HgZnSn$_{2}$As$_{4}$ (No. 82), lattice fixed to that of HgZnSn$_{2}$Sb$_{4}$
functional: r²SCAN
nearest-neighbor distance averaged over all atoms: 2.745 Å
avg. NN distance at the As site (4 neighbors): 2.784 Å